Simulation summary

When a defect pair of nitrogen on the oxygen site and nitrogen on the oxygen site in hexagonal GeO2 (charge +1, spin 1/2, about C1 symmetry, nucleus: O with 2 Ge at 1.73 to 1.75 Å, 2.72 Å from the atom with the most spin) is calculated with r2SCAN on HSE06 geometries, the ¹⁷O NQCC is -7.34 MHz and the local spin population from Voronoi analysis is 0.014 electrons. When the adsorbed product of the step NMe2* → MeN=CH2* + H* (earlier: NMe2 is adsorbed alone) on clean (110) surface of tungsten (surface coverage 0.88 nm⁻²) is calculated with r2SCAN on r2SCAN+rVV10 geometries (remark: the product may have lower forms), the WF after adsorption is 4.26 eV. When an In atom (with a share of the trapped electrons; neighbours O at 2.16, 2.26, 2.27, 2.29 and 2.29 Å; nearest metal Zn at 3.13 Å; 1.96 Å from the defect) at an O vacancy (charge 0; the missing O was bonded to 3 In; nearest metals In at 2.0 Å, In at 2.3 Å, In at 2.6 Å, Zn at 3.2 Å and Zn at 3.3 Å) in amorphous In-Zn oxide (In:Zn = 1:1) is calculated with HSE06 on r2SCAN geometries (remark: such values missed their lab check, which had only other elements; a learned potential made the glass; it may ionize in a larger cell), the C_Q (e²qQ/h) of ¹¹⁵In is -95 MHz and the η (EFG) is 0.21. When the gas-phase dissociative ionization e⁻ + BMe2(acac) → BMe(acac) + CH3⁺ + 2 e⁻ (acac: acetylacetonato) is calculated with ωB97M-V//ωB97X-D3(BJ) (remark: not checked against measurements), the thermochemical onset at 0 K is 12.04 eV. We ran r2SCAN on HSE06 geometries on mercury on the tin site in tetragonal rutile O2Sn (charge 0, spin 1, about D2h symmetry, nucleus: Sn with 6 O at 2.04 to 2.07 Å, 3.75 Å from the atom with the most spin, mean of 4 alike) and found that its local spin population from Voronoi analysis is 0.001 electrons. We ran HSE06 on r2SCAN geometries on a Ga atom (bonded to 5 O; 3.11 Å from the defect) at an O vacancy (charge 0; the missing O was bonded to 3 Ga; nearest metals Ga at 1.4 Å, Ga at 1.7 Å, Ga at 2.8 Å, Ga at 3.1 Å and Ga at 3.3 Å) in amorphous In-Ga oxide (In:Ga = 1:5) (remark: such values missed their lab check; a learned potential made the glass; includes a lasting rearrangement of the glass) and found that its ⁷¹Ga NMR quadrupolar coupling parameter C_Q is 9.1 MHz. We ran DFT (r2SCAN) on an O atom (bonded to 3 Zn; 3.18 Å from the defect) at an O vacancy with one H 2.4 Å away (charge -1; as H on metal; the missing O was bonded to 1 Ga and 3 Zn; the metals nearest to the vacant site are Zn at 1.6 Å, Ga at 1.8 Å, Zn at 2.0 Å, Zn at 2.5 Å and Zn at 3.5 Å) in amorphous Ga-Zn-O with Ga:Zn = 1:2 (remark: not checked against measurements; a learned potential made the glass; metals trap two of the electrons, and in HSE06 such forms are almost never as stable as charge +1; without the cell's charged background, about 0.2 eV higher per unit of positive charge; with the core hole its sign may differ) and found that its initial-state O 1s core-level shift (CLS) from the mean O binding energy in the defect-free film is -0.43 eV and its initial-state O 1s core-level shift (CLS) from the same atom's binding energy in the pristine structure is -0.17 eV. We ran optB88-vdW//rev-vdW-DF2 on the reaction Co(iPr-amd)2* → Co(iPr-amd)* + iPr-amd* on Si-terminated CoSi2(111) precovered with 0.7 iPr-amd per nm² (1.49 nm² cell, iPr-amd: N,N'-diisopropylacetamidinate) (remark: the same calculation in rev-vdW-DF2 missed its lab check on clean surfaces' barriers; a lower path may have been missed; only an estimate, as no saddle converged) and found that its transition-state energy relative to the adsorbed reactant is 1.86 eV and its transition-state energy referenced to the vapor-phase reactant is -0.09 eV. When a C atom (in C2H3O2; bonded to 2 O and C, and to C of the surface) of reacted acetic acid (split into C2H3O2 (on C) and H (on C)) on bare diamond(100), with symmetric dimers (2×1) (coverage 0.99 per nm²) is calculated with r2SCAN ΔSCF on r2SCAN+rVV10 geometries (remark: not checked against measurements; other products may be lower), the C 1s core-level shift with respect to C bound to 2 O and another C in gaseous AcOH is -2.09 eV, the ΔBE_initial-state(C 1s) vs. C bonded to 2 O and C in AcOH(g) is 0.57 eV and the relaxation contribution to the C 1s chemical shift, referenced to carbon bonded to 2 O and one C in the free AcOH molecule is -2.66 eV. When substitutional W on the Si site at the coherent C54 TiSi2(001)/O-terminated α-quartz SiO2(0001) interface (substituting for Si 1.3 Å from the interface plane, 1 solute per 0.59 nm², 1:1 surface-cell match, 0.1° rotation, SiO2 strained -2.9% and -3.4%, a < b < c setting) is calculated with DFT (r2SCAN) (remark: not checked against measurements; an idealized interface, with no sites tried inside the SiO2; may not be fully relaxed), the segregation energy E_seg (zero: solute substituting in bulk TiSi2, negative: bound) is -1.33 eV. When a Hf atom (in C4H13HfN2O; bonded to 2 N and O, and to 3 O of the surface) of the adsorbed product of the step O-Hf(NMe2)3* + H2O → O-Hf(NMe2)2(OH)* + HNMe2 (earlier: Hf(NMe2)4 binds at O-H and loses NMe2 as HNMe2) on hydroxylated (001) face of monoclinic-phase HfO2 bearing 7.6 bridging OH groups per square nanometer (surface coverage 0.95 nm⁻²) is calculated with HSE06 ΔSCF on r2SCAN+rVV10 geometries (remark: its lab check passed, but had no case like this; the product may have lower forms; less sure for a transition metal in a compound), the EB(Hf 4f7/2) − EB(substrate Hf 4f7/2) is -0.60 eV. We ran ωB97X-D3(BJ) on the transition state of the gas-phase protolysis Mo(CH2CHCH2)Cp(CO)2 + (CH3)3CNH2 → Mo((CH3)3CNH)Cp(CO)2 + CH3CHCH2 (singlet path) and found that its bond-forming H···C distance is 1.29 Å and its Mayer bond order of the developing hydrogen–carbon bond is 0.67. When a Si dangling bond (backed by two Si and one O) near the interface of SiO2 on Si0.75Ge0.25(001) strained to Si (0.7 Å into the Si0.75Ge0.25 from interface 2, total charge +1, reaction: Si-H → bare Si + H on a nearby anion) is calculated with HISS (remark: one path at one site in one model; the same calculation in HSE06 missed its lab check), the reverse reaction barrier is 0.12 eV. We ran RPBE ΔSCF on r2SCAN+rVV10 geometries on an N atom (bonded to 2 C and Si) of intact adsorbed SiH2(NMe2)2 on clean (111) surface of copper (surface coverage 1.14 nm⁻²) (remark: not checked against measurements; the hole is probably overscreened in this small cell) and found that its core-level N 1s binding-energy shift (relative to N bonded to 2 C and Si in gaseous SiH2(NMe2)2, after adding the adsorbate-free surface's work function) is -0.64 eV. When Zn at the Σ7 (321)[-111] symmetric tilt grain boundary in fcc Rh (substituting for Rh, 1.23 solute atoms per nm²) is calculated with LAK + Landauer transport (remark: the same calculation in r2SCAN missed its lab check on pure metals' clean boundaries; may not be converged), the solute-induced increase in specific grain boundary resistance is -0.010 fΩ m², the resistance-area product is 0.484 fΩ m², the average electron reflection coefficient is 53.0 % and the specific Landauer conductance (per unit area) is 1.094 ×10¹⁵ S/m². We ran r2SCAN with HSE06 band edges on the palladium interstitial in zircon (O4SiZr) (remark: a lower state may be missing; less sure for a partly filled d or f shell; the host's gap may be too narrow) and found that its (+/2+) defect level above the top of the valence band is 2.34 eV, its (+/2+) defect level below the bottom of the conduction band is 4.11 eV, its (0/+) defect level above the top of the valence band is 3.41 eV, its donor ionization energy (0/+) is 3.04 eV, its (2-/0) defect level above the top of the valence band is 5.35 eV and its (2-/0) defect level below the bottom of the conduction band is 1.09 eV.